Calculated properties

At the harmonic transition-state theory on RPBE//rev-vdW-DF2 level, the surface reaction Si₃H₈_ad → SiH₃SiHSiH₃_ad + H_ad on Si-terminated NbSi₂(10-12) in the presence of 9.1 coadsorbed Cl per nm² (1.53 nm² cell) (remark: the surface itself rearranges; the layer rearranges into a lower form than its reference; the layer rearranges into a higher form than its reference, and a lower one may exist; the layer has a lower arrangement that the search missed; the barrier may be too high, as the path starts above the reactants' lowest state; the search may have missed a lower arrangement of the layer; may include a further rebuilding of the surface) shows a log10 of the backward rate constant in s⁻¹ (300 °C, per site at unit coverages) of -4.1.
At the rev-vdW-DF2 level, the reaction SiH3Cl* → SiH3* + Cl* on Si-terminated IrSi(011) (axes b < a < c) precovered with 8.9 Cl per nm² (1.57 nm² cell) (remark: not checked against measurements) shows a reaction energy (each species adsorbed separately) of -0.56 eV.
At the r2SCAN on HSE06 geometries level, W_Hf in ferroelectric orthorhombic HfO₂ (charge 0, spin 1, about C1 symmetry, nucleus: W with 7 O at 2.04 to 2.25 Å, part of the defect and with the most spin) (remark: transition-metal guests' couplings missed their lab check; the electron may be partly the host's own; the orbital term is left out, and may be large; the isotropic part lacks core polarization; in a test radical the isotropic part was over 25% off the all-electron value) shows an axial ¹⁸³W hyperfine coupling b (A∥ = a + 2b) of 7.75 MHz.
At the PBEsol on r2SCAN geometries level, Inᵢ diffusion in hexagonal NbN in P-6m2 (remark: not checked against measurements) shows a migration barrier (in all three dimensions) of 2.76 eV and a solution energy at the highest saddle (against bulk In) of 16.77 eV.